Cu2Ga2SeTe3 (C2, No. 5), neutral Se-site vacancy (V_Se), vs. pure elements, 32 atoms/cell by r²SCAN+D3(BJ)-ATM+SOC (remark: doubtful: it includes the strain energy of another functional's geometry) => defect formation energy 2.98 eV
HfZrAu2 (P4mm), neutral Au-on-Hf antisite, 32-atom cell, from the pure elements by DFT-PBEsol => defect formation energy 1.37 eV
Ca2Pd3AgAs4 (P-4m2, No. 115), neutral interstitial Ag (Ag_i), vs. pure elements, 40 atoms/cell by DFT-r2SCAN => defect formation energy 1.68 eV
Sc4WRu5 (P4/mmm), neutral Sc-on-W antisite, 40-atom cell, from the pure elements by DFT-PBEsol => defect formation energy -1.59 eV
Zr6AuSn2 (P31m, No. 157), neutral antisite Au on the Zr sublattice (Au_Zr) (13-fold site), vs. pure elements, 27 atoms/cell by DFT-HSE06 (remark: doubtful: it includes the strain energy of another functional's geometry) => defect formation energy 1.44 eV
Hf6FeNi (C2/m), neutral Hf vacancy (12-fold site), 32-atom cell, from the pure elements by DFT-PBEsol => defect formation energy 2.71 eV
RhNi4CuAl6 (Amm2, No. 38), neutral Ni-site vacancy (V_Ni) (site 4 of 4), vs. pure elements, 24 atoms/cell by r²SCAN-L (remark: doubtful: it includes the strain energy of another functional's geometry) => defect formation energy 1.14 eV
V5MnSi2 (P-4m2, No. 115), neutral vanadium-site vacancy (v_V) (site 2 of 2), vs. pure elements, 32 atoms/cell by DFT-HSE06 (remark: doubtful: it includes the strain energy of another functional's geometry) => defect formation energy 3.43 eV
In4GaAs3Sb2 (Cm, No. 8), neutral As-site vacancy (V_As) (site 3 of 3), vs. pure elements, 30 atoms/cell by DFT-PBEsol => defect formation energy 2.26 eV
Mn3Pd4Zn (I4/mmm, No. 139), neutral Pd-site vacancy (V_Pd), vs. pure elements, 32 atoms/cell by DFT-r2SCAN => defect formation energy 1.90 eV
SnSi3C2Ge2 (Pm), neutral Sn-on-Si antisite (site 5 of 6), 32-atom cell, from the pure elements by DFT-PBEsol => defect formation energy 1.00 eV
Ti3FePd12 (P-6m2, No. 187), neutral Pd-site vacancy (V_Pd) (next to 2 Fe, 8 Pd and 2 Ti), vs. pure elements, 48 atoms/cell by MS0 (remark: doubtful: it includes the strain energy of another functional's geometry) => defect formation energy 1.98 eV
GeSi4C2 (Cm, No. 8), neutral Si-site vacancy (V_Si) (site 4 of 8), vs. pure elements, 42 atoms/cell by DFT-r2SCAN => defect formation energy -0.14 eV
Ba2Pd4AuSn3 (P-4m2, No. 115), neutral Au-site vacancy (V_Au), vs. pure elements, 40 atoms/cell by PET-MAD-S 1.6 (machine-learned potential) => defect formation energy 0.98 eV
Nb2WSe2Te4 (P3m1, No. 156), neutral antisite W on the Te sublattice (W_Te) (site 4 of 4), vs. pure elements, 36 atoms/cell by rVV10 => defect formation energy 3.09 eV
Cs2Tl3Br5 (C2/m), neutral F interstitial, 30-atom cell, from the pure elements by r²SCAN+D3(BJ)-ATM => defect formation energy -1.54 eV
In2CuMnS4 (I-42m), neutral S vacancy, 32-atom cell, from the pure elements by DFT-PBEsol => defect formation energy 1.28 eV
Ba9Ge4O (C2/m, No. 12), neutral Ge-site vacancy (V_Ge), vs. pure elements, 28 atoms/cell by r²SCAN+D3(BJ)-ATM => defect formation energy 2.50 eV
TiMo3Te8 (Cm, No. 8), neutral antisite Mo on the Te sublattice (Mo_Te) (site 1 of 4), vs. pure elements, 24 atoms/cell by DFT (LDA) (remark: doubtful: it includes the strain energy of another functional's geometry) => defect formation energy 3.87 eV
Ba3Nb2TiO9 (P-3m1, No. 164), neutral Ba-site vacancy (V_Ba) (site 1 of 2), vs. pure elements, 30 atoms/cell by r²SCAN+rVV10 (remark: doubtful: it includes the strain energy of another functional's geometry) => defect formation energy 4.29 eV
Hg2Zn4STe5 (Cm, No. 8), neutral Zn-site vacancy (V_Zn) (site 4 of 4), vs. pure elements, 36 atoms/cell by r²SCAN+D3(BJ) (remark: doubtful: it includes the strain energy of another functional's geometry) => defect formation energy 2.83 eV
Mg2Sc2Ag3Zn (P-4m2, No. 115), neutral Sc-site vacancy (V_Sc), vs. pure elements, 32 atoms/cell by DFT-HSE06 (remark: doubtful: it includes the strain energy of another functional's geometry) => defect formation energy 1.99 eV
ScBi3O6 (P21/c, No. 14), neutral Bi-site vacancy (V_Bi) (6-fold site), vs. pure elements, 40 atoms/cell by r²SCAN+rVV10 => defect formation energy 3.48 eV
Sc6InN7 (R-3), neutral H interstitial, 28-atom cell, from the pure elements by rSCAN (remark: doubtful: it includes the strain energy of another functional's geometry) => defect formation energy 1.39 eV
Y2Zn4GaAl3 (P-4m2, No. 115), neutral antisite Ga on the Al sublattice (Ga_Al) (4-fold site), vs. pure elements, 30 atoms/cell by PET-MAD-S 1.6 (machine-learned potential) => defect formation energy -0.02 eV
Ga6N3P2As (Pm, No. 6), neutral P-site vacancy (V_P) (site 1 of 2), vs. pure elements, 24 atoms/cell by DFT-PBEsol => defect formation energy 2.25 eV
In2GaAl3Sb6 (P-4m2, No. 115), neutral interstitial Al (Al_i), vs. pure elements, 24 atoms/cell by DFT-r2SCAN => defect formation energy 2.47 eV
MnFe2Al (F-43m, No. 216), neutral Fe-site vacancy (V_Fe) (next to 4 Fe and 4 Mn), vs. pure elements, 32 atoms/cell by r²SCAN+rVV10 => defect formation energy 0.51 eV
LiCaSb (Pnma, No. 62), neutral interstitial Ca (Ca_i), vs. pure elements, 24 atoms/cell by DFT-r2SCAN (remark: doubtful) => defect formation energy 3.36 eV
NbVI6 (P-31m), neutral Li interstitial, 24-atom cell, from the pure elements by MACE-MPA-0+D3(BJ) (machine-learned potential) => defect formation energy -1.42 eV
LaRhGa6 (P4/mmm, No. 123), neutral Ga-site vacancy (V_Ga) (5-fold site), vs. pure elements, 32 atoms/cell by DFT-HSE06 (remark: doubtful: it includes the strain energy of another functional's geometry) => defect formation energy 1.09 eV
Sr4N2BrI (R-3m), neutral Sr vacancy (site 1 of 2), 32-atom cell, from the pure elements by BEEF-vdW (remark: doubtful: it includes the strain energy of another functional's geometry) => defect formation energy 3.90 eV